Formula, Symmetry, Case, Method, Remark, Result
FeB-type YNi, -, (101)-oriented surface, the study of adsorption in HSE06+D4 (starting from r²SCAN's structures), -, hydrogen adsorption energy E_ads at the HSE06-D4 level -0.85 eV; energy of adsorption of CO from the D4-corrected HSE06 hybrid functional -2.64 eV; HSE06-D4 adsorption energy of H relative to that of CO 1.79 eV
pyrite-type PdSb2, -, -, r²SCAN, -, incompressibility 96 GPa
BiCu2O4 (bismuth copper oxide), No. 88, (110)-oriented surface, r²SCAN, -, r2SCAN molecular adsorption energy of H2 -0.06 eV
Nb2Al3, I4/mmm, (105) surface, r²SCAN, -, work function φ 4.3 eV
K3Ag3As2 (potassium silver arsenide), No. 166, (0001)-oriented surface, r²SCAN+rVV10, may be polar, surface energy per unit area 0.5 J m-2
Sc2Se2S, No. 12, temperature: 300, "PET-OMAD, anharmonic (SCPH), static frequency at 300 K, on a structure that the potential relaxed and DFT didn't", -, static SCPH frequency of the lowest zone-center optical mode at 300 K using an MLIP 95 cm^-1
CuIn3As2Se2, P-4m2, -, "r²SCAN+rVV10, for its lowest face", -, E_surf 0.37 J m-2; ionization potential of the surface 5.95 eV
Rb2HgSnTe4 (rubidium mercury tin telluride), No. 121, -, "an optimally tuned hybrid (PBE-based, with a spin-orbit correction)", -, "offset of the lowest direct gap above the band gap, calculated with the optimally tuned hybrid 0.52 eV"